Crystal  Space group  Case  Theory  Remark  Substitutional energy [eV]
monoclinic MoOCl3  C2  N(O) center, 1 in 6  rVV10  -  2.74
trigonal TiPt4Se10  P-3m1  Al(Pt) center (site 1 of 2), 1 in 12  HSE06+D3(BJ)  doubtful: it includes the strain energy of another functional's geometry  -1.29
tetragonal ZrAuAl2  P4/mmm  Pd(Au) center, 1 in 8  PBEsol  -  -0.24
L10 AuCu  P4/mmm  Ag(Au) center, 1 in 16  PET-OMAD-S (machine-learned potential)  -  0.23
hexagonal SrAuSi  P-6m2  Li(Au) center, 1 in 8  PET-OMat-S (machine-learned potential)  -  1.32
Co2NiCuAl4  Pmm2  Ir substituting for Co (site 1 of 2), 1 in 8  HSE06  -  -1.59
In3AlN4  P3m1  Pb substituting for In (site 1 of 6), 1 in 18  HSE06  doubtful: it includes the strain energy of another functional's geometry  2.31
L12 PtCu3  -  Ru(Pt) center, 1 in 8  N12  -  2.06